Calculated properties

compound & space group & case & theory & result \\
\hline
Y$_2$CoAg & P4/mmm, tetragonal & Ni substitutional on Co ($\mathrm{Ni_{Co}}$), 1 of 8 replaced & PBEsol & density of states N(E) averaged over approximately E$_F$ ± 0.4 eV 0.779 states/eV per atom; DOS spin polarization near E$_F$ -4.75 %; net spin magnetic moment per cell 3.294 Bohr magnetons; maximum site-projected spin moment 0.769 Bohr magnetons \\
CoNiAs & Pnma, orthorhombic & neutral As-on-Co antisite defect ($\mathrm{As_{Co}}$), supercell size: 24 atoms & HSE06 & density of states N(E) averaged over approximately E$_F$ ± 0.4 eV 0.370 states/eV per atom \\